Computed values

## PbCu4Au3O12 [P2]
DFT (r2SCAN) results
largest local moment: 0.88 Bohr magnetons
μ_0M: 0.00 T
unsigned degree of spin polarisation at E_F: 0.00 %
energy of the lowest non-ferromagnetic order relative to the ferromagnetic state: -24 meV per magnetic atom

## Ca6Bi2S9 [P-3m1], neutral sulfur-site vacancy (V_S)
r²SCAN+rVV10 results
total magnetic moment change ΔM upon vacancy formation: 0.00 Bohr magnetons

## TiGeSi [Fdd2]
DFT (r2SCAN) results
compression modulus: 135 GPa

## Sc3Nb2N4S2 [R-3m]
DFT (r2SCAN) results
volume: 13.4 Å3/atom

## chalcopyrite copper aluminum ditelluride
r²SCAN+rVV10 results
net magnetic moment μ: 0.00 μB/atom

## dicalcium nitride (Ca2N) [R-3m]
r²SCAN+rVV10 results
surface energy γ of the lowest-energy face in its most stable termination: 0.56 J/m2
Φ (lowest-energy face, lowest-energy termination): 3.56 eV

## Y2Hf3CN4 [R-3m]
DFT (r2SCAN) results
calculated energy gap: 0.00 eV

## CaPd9Hg2 [Fmmm]
DFT (r2SCAN) results
calculated density: 11.78 g/cm3
energy relative to competing phases: 29 meV/atom
crystal binding energy relative to isolated atoms: 3.60 eV/atom
electronic density of states at the Fermi level N(E_F): 0.47 per eV per atom

## La2BiO2 [Cmcm]
r²SCAN+rVV10 results
net magnetic moment μ: 0.00 μB/atom

## InAl(BO3)2 [R-3]
DD-r²SCANH with spin-orbit coupling results
calculated energy gap: 7.77 eV

## Zr3CoSi3 [C2/m]
DFT (r2SCAN) results
largest local moment: 0.92 Bohr magnetons
μ_0M: 0.00 T
unsigned degree of spin polarisation at E_F: 0.00 %
energy of the lowest non-ferromagnetic order relative to the ferromagnetic state: -13 meV per magnetic atom

## wurtzite silicon carbide
HSE06, on the structure from r²SCAN, of the electrons alone, at long wavelengths results
HSE06 refractive index: 2.537
HSE06-calculated refractive-index anisotropy Δn: 0.062
measured: refractive index 2.6686 (2H, at 500 nm); SiC (moissanite, P63mc): size of the birefringence 0.043 (synthetic)

## Gd2S3-type yttrium oxide
G0W0 from r²SCAN (with r²SCAN's spin-orbit coupling added) results
calculated min. direct gap (G0W0, incl. SOC): 4.82 eV
smallest vertical gap minus band gap by single-shot GW including spin-orbit effects: 0.00 eV

## LiNiAl2(110) surface [P4/mmm], ISPIN = 1
DFT (r2SCAN) results
work function Φ: 4.03 eV

## Pr2HoTaN4 [C2/c]
DFT (PBEsol) results
compression modulus: 186 GPa

## ZnAlAsS [Pca21]
DFT (r2SCAN) results
compression modulus: 74 GPa

## FeCo3Ga4 [P4/mmm]
DFT (r2SCAN) results
net magnetic moment μ: 0.00 μB/atom

## KNaAl2Te2Se2 [C2/c]
r²SCAN+rVV10 results
compression modulus: 20 GPa

## YbGeF6 [R-3]
hybrid DFT (HSE06) results
calculated energy gap: 1.55 eV

## MgZn2F6(110) surface [P42/mnm]
DFT (r2SCAN) results
r²SCAN adsorption energy of CO: -0.50 eV

## Cu15Sb4BTe20(311) surface [P-4], slab: large
DFT (r2SCAN) results
r²SCAN adsorption energy of H2O: -0.35 eV
r²SCAN adsorption energy of NH3: -1.21 eV
E_ads(H2O) − E_ads(NH3) (r2SCAN): 0.87 eV

## Mn2Co(001) surface [I4/mmm]
DFT (r2SCAN) results
specific surface energy: 1.90 J/m2

## Cu2Si2S5 [Cmc21]
r²SCAN+rVV10 results
calculated density: 3.40 g/cm3
energy relative to competing phases: 14 meV/atom
crystal binding energy relative to isolated atoms: 4.31 eV/atom

## Li8Sr3Ca3Si4N12 [P1]
DFT (r2SCAN) results
calculated density: 3.24 g/cm3
energy relative to competing phases: 28 meV/atom
crystal binding energy relative to isolated atoms: 4.43 eV/atom